Computed values

| crystal | space group | method | remark | ΔHf [eV per atom] |
|---|---|---|---|---|
| CsI3Sn | Pnma, No. 62 | HSEsol | it relaxed far from the starting structure | -1.0 |
| chalcopyrite AgAlSe2 | - | PBE | - | -0.6 |
| K2PdSe10 | Pbam, No. 55 | r²SCAN0 | - | -0.5 |
| Bi12SiO20 | I23 | B3LYP | - | -1.4 |
| Ge3NaP3 | Pmc21, No. 26 | r²SCAN+rVV10 | - | -0.2 |
| Fe5O12Tb3 | Ia-3d, No. 230 | BEEF-vdW | - | -2.2 |
| Heusler Fe2MnSi | - | PBE | - | -0.3 |
| Cr2O8Sr3 | R-3m, No. 166 | revPBE | - | -2.4 |